DFT results

[HSE06] Mg2Zn2TeS3 [Cm]: average nearest-neighbor distance at the 4-coordinate Mg site = 2.503 Å
[HSE06] Cd5MgS3Te3 [Cm]: average nearest-neighbor distance at the 4-coordinate Mg site = 2.610 Å
[r2SCAN+rVV10] Sn2GeMgSe4 [Pm]: average nearest-neighbor distance at the 4-coordinate Mg site = 2.694 Å